{"formula": "Co1 Cr1 Mn1 Si1", "sg": "F-43m, No. 216", "xc": "DFT (PBEsol)", "remark": "doubtful", "stiffness matrix element C12 [GPa]": 178.7, "stiffness matrix element C44 [GPa]": 145.7, "maximum spin magnetic moment on a single atom [μB]": 2.411, "Poisson's ratio from the Hill-averaged bulk and shear moduli": 0.296, "longitudinal sound velocity vl (polycrystalline) [km/s]": 7.005, "polycrystalline transverse sound velocity [km/s]": 3.773}
{"formula": "Hf2 Nb1 S10 Zr2", "sg": "P-3m1, No. 164", "case": "neutral sulfur-on-hafnium antisite defect, 45-atom supercell, referenced to the pure elements", "xc": "HSE06+D3(BJ)", "remark": "doubtful: it includes the strain energy of another functional's geometry", "formation energy [eV]": 7.11}
{"formula": "LaRh2P2", "sg": "P4/nmm", "case": "neutral La vacancy, 40-atom cell", "xc": "DFT (PBEsol)", "remark": "doubtful: it relaxed to a cell whose proportions differ from the given one's by over 8%", "DOS within ~0.4 eV of EF [states/eV per atom]": 0.558}
{"formula": "Mo3 Nb2 Ta1", "sg": "P4/mmm, No. 123", "case": "(110) surface, 9.0 Å slab", "xc": "DFT (PBEsol)", "surface energy γ [J/m^2]": 2.90}
{"formula": "Zr2TiNbN4", "sg": "P4mm", "case": "neutral Ti vacancy, 32-atom cell", "xc": "DFT (PBEsol)", "DOS within ~0.4 eV of EF [states/eV per atom]": 0.365}
{"formula": "La3Y2Sn3", "sg": "P63/mcm", "case": "neutral Y vacancy, 32-atom cell, from the pure elements", "xc": "SCAN+rVV10", "remark": "doubtful: it includes the strain energy of another functional's geometry", "formation energy [eV]": 1.98}
{"formula": "YScSb2", "sg": "P-3m1", "case": "(10-10) surface, 14.5 Å film", "xc": "r2SCAN+SOC", "remark": "doubtful: it includes the strain energy of another functional's geometry", "surface energy γ [J/m^2]": 0.89}
{"formula": "Br6 Cd1 In1 Rb1", "sg": "P312, No. 149", "xc": "DD-RSH-CAM", "calculated band gap [eV]": 5.39}
{"formula": "YNiIn2", "sg": "Cmcm", "case": "Zn substituting for Ni, 1 in 8", "xc": "DFT (LDA)", "DOS within ~0.4 eV of EF [states/eV per atom]": 0.444}
{"formula": "Ga4 La2 Pt1 Zn3", "sg": "P-4m2, No. 115", "case": "neutral zinc-on-lanthanum antisite defect, 30-site supercell", "xc": "DFT (r2SCAN)", "mean outward relaxation of the nearest neighbours around the defect [Å]": 0.001, "maximum change in position of a host atom [Å]": 0.190}
{"formula": "Ca1 Mn1 Sb2", "sg": "P4/nmm, No. 129", "case": "(100) surface, 4.3 Å slab", "xc": "HISS", "remark": "not the ground state", "calculated band gap [eV]": 0.00}
{"formula": "InAlPAs", "sg": "Cm", "case": "(010) surface, 8.2 Å film", "xc": "DFT (r2SCAN)", "surface energy γ [J/m^2]": 0.75}
{"formula": "Pt1 Se6 Ta2", "case": "nanosheet", "xc": "BEEF-vdW", "WF [eV]": 5.24}
{"formula": "Cd5 Pb2 Te7", "sg": "P1, No. 1", "xc": "DFT (PBEsol)", "cell length a [Å]": 4.586, "lattice parameter b [Å]": 10.25, "lattice parameter c [Å]": 11.69}
{"formula": "Nb1 P2 Ta1", "sg": "Pc, No. 7", "case": "neutral missing phosphorus atom (next to 1 Nb and 5 Ta), 32-atom supercell, referenced to the pure elements", "xc": "r2SCAN+SOC", "remark": "doubtful: it includes the strain energy of another functional's geometry", "formation energy [eV]": 4.54}
{"formula": "V3Mo3Sb2", "sg": "R32", "case": "(10-10) surface, 8.1 Å film", "xc": "DFT (LDA)", "remark": "doubtful: it includes the strain energy of another functional's geometry", "surface energy γ [J/m^2]": 2.43}
{"formula": "O5 Ru2", "sg": "C2/c, No. 15", "xc": "r2SCAN+D3(BJ)", "DOS within ~0.4 eV of EF [states/eV per atom]": 0.600}
{"formula": "Ag2 Be1 Se4 Si1", "sg": "I-4, No. 82", "xc": "r2SCAN+rVV10", "calculated largest gap near EF [eV]": 1.895, "calculated occupied-unoccupied gap [eV]": 1.895}
{"formula": "Pd3AuZn4", "sg": "P4/mmm", "case": "(110) surface, 8.2 Å film", "xc": "vdW-DF2", "remark": "doubtful", "DOS within ~0.2 eV of EF [states/eV per atom]": 0.435}
{"formula": "Ge4 Hf2 Ni4 Ti1", "sg": "Immm, No. 71", "case": "neutral titanium-on-nickel antisite defect, 33-site supercell", "xc": "DFT (r2SCAN)", "mean outward relaxation of the nearest neighbours around the defect [Å]": 0.050, "maximum change in position of a host atom [Å]": 0.183}
{"formula": "thortveitite-type indium germanate", "xc": "hybrid DFT (HSE06)", "calculated largest gap near EF [eV]": 3.871, "calculated occupied-unoccupied gap [eV]": 3.871, "measured": "band gap 4.43 eV"}
{"formula": "Ga2 Mg2 S5", "sg": "C2/m, No. 12", "xc": "r2SCAN+D3(BJ)", "electron band mass [m₀]": 0.24}
{"formula": "Au1 Mn2 N1", "sg": "R-3m, No. 166", "case": "neutral missing manganese atom, 28-site supercell", "xc": "PBEsol+DMFT", "long-time d-shell moment in the paramagnet (maximum over sites) [μB]": 4.045, "maximum equal-time d-shell moment [μB]": 4.149}
{"formula": "beta-zinc molybdate", "xc": "DFT (PBEsol)", "formation energy from the elements [eV per atom]": -1.85, "measured": "ZnMoO4 (P-1): formation enthalpy -1139.7 kJ/mol"}